- dangling bond on a silicon atom with two nitrogen and one oxygen nearest neighbors, in the vicinity of the Si$_{4}$O$_{5}$N$_{2}$/Si(001) interface, 1.9 Å into the amorphous Si4O5N2 from interface 1, total charge 0, reaction: Si• + H2O → Si-OH + H: LC-ωPBE + transition-state theory with a kT/h prefactor (remark: one path at one site in one model; an end point may not be fully relaxed; more than one step, with one saddle converged; not checked against measurements) decadic logarithm of the ZPVE-corrected rate constant of the reverse reaction in s⁻¹ at 125 °C 0.0, decadic logarithm of the ZPVE-corrected rate constant of the reverse reaction in s⁻¹ at 400 °C 5.5
- Si dangling bond back-bonded to one Ge, one O and one Si near the interface of HfO$_{2}$/SiO$_{2}$ on Si$_{0.75}$Ge$_{0.25}$(001) pseudomorphically strained to Si, 0.6 Å into the Si0.75Ge0.25 from interface 1, the upper (001) face of Si0.75Ge0.25 against SiO2, total charge 0, reaction: Si-H + H2O → Si-OH + H2: HISS + transition-state theory with a kT/h prefactor (remark: one path at one site in one model; the products have a lower arrangement; not checked against measurements) decadic logarithm of the ZPVE-corrected rate constant of the reverse reaction in s⁻¹ at 125 °C -9.7, decadic logarithm of the ZPVE-corrected rate constant of the reverse reaction in s⁻¹ at 400 °C -0.2
- missing oxygen atom near the interface of o-Hf$_{0.5}$Zr$_{0.5}$O$_{2}$(100) on a-SiO$_{2}$, 0.3 Å into the orthorhombic Hf0.5Zr0.5O2 from interface 1, total charge 0, reaction: the O vacancy + H2 → 2 H on its cations: r2SCAN+rVV10 + transition-state theory with a kT/h prefactor (remark: one path at one site in one model; the bonds that change differ from those named; not checked against measurements) decadic logarithm of the ZPVE-corrected rate constant of the reverse reaction in s⁻¹ at 125 °C -7.3, decadic logarithm of the ZPVE-corrected rate constant of the reverse reaction in s⁻¹ at 400 °C 1.2
- Si DB backed by three Si atoms near the Si(001)/Al$_{2}$O$_{3}$ interface, 0.9 Å into the Si from interface 1, the upper (001) face of Si against Al2O3, total charge 0, reaction: Si• + HF → Si-F + H: HISS + transition-state theory with a kT/h prefactor (remark: one path at one site in one model; the released atom ends up bonded, not free; more than one step, with one saddle converged; not checked against measurements) decadic logarithm of the ZPVE-corrected rate constant of the reverse reaction in s⁻¹ at 125 °C 6.4, decadic logarithm of the ZPVE-corrected rate constant of the reverse reaction in s⁻¹ at 400 °C 9.3
- regular In-O bond near the interface of a-Al$_{2}$O$_{3}$ deposited on bixbyite In$_{2}$O$_{3}$(001), 0.3 Å into the amorphous Al2O3 from interface 1, total charge 0, reaction: In-O + H2 → In-H + H-O: r2SCAN+rVV10 + transition-state theory with a kT/h prefactor (remark: one path at one site in one model; the bonds that change differ from those named; the products have a lower arrangement; not checked against measurements) decadic logarithm of the ZPVE-corrected rate constant of the reverse reaction in s⁻¹ at 125 °C 5.9, decadic logarithm of the ZPVE-corrected rate constant of the reverse reaction in s⁻¹ at 400 °C 9.0
- SiO$_{2}$ on Si$_{0.75}$Ge$_{0.25}$(001) coherently strained to Si, Si dangling bond (backed by two Si and one Ge, a model of the Pb1 centre) near the interface, 1.0 Å into the Si0.75Ge0.25 from interface 1, total charge -1, reaction: Si-H + H in a bond of the channel → bare Si + H2: r2SCAN + transition-state theory with a kT/h prefactor (remark: one path at one site in one model; the bonds that change differ from those named; the products have a lower arrangement; the same calculation in HSE06 missed its lab check) decadic logarithm of the ZPVE-corrected rate constant of the reverse reaction in s⁻¹ at 125 °C 1.2, decadic logarithm of the ZPVE-corrected rate constant of the reverse reaction in s⁻¹ at 400 °C 6.2
- a Ga dangling bond (backed by two As and one O) near the interface of Al2O3 on Ga-terminated GaAs(001), 0.5 Å into the GaAs from interface 2, the lower cation-terminated (001) face of GaAs against Al2O3, total charge +1, reaction: Ga-H + H in a bond of the channel → bare Ga + H2: r2SCAN + transition-state theory with a kT/h prefactor (remark: one path at one site in one model; the bonds that change differ from those named; not checked against measurements) decadic logarithm of the ZPVE-corrected rate constant of the reverse reaction in s⁻¹ at 125 °C -0.2, decadic logarithm of the ZPVE-corrected rate constant of the reverse reaction in s⁻¹ at 400 °C 5.4
- oxygen vacancy near the a-Al$_{2}$O$_{3}$/a-InGa$_{3}$Zn$_{2}$O$_{8}$ interface, 5.1 Å into the amorphous Al2O3 from interface 2, total charge 0, reaction: the O vacancy + H2 → 2 H on its cations: r2SCAN + transition-state theory with a kT/h prefactor (remark: one path at one site in one model; not checked against measurements) decadic logarithm of the ZPVE-corrected rate constant of the reverse reaction in s⁻¹ at 125 °C -7.6, decadic logarithm of the ZPVE-corrected rate constant of the reverse reaction in s⁻¹ at 400 °C 1.0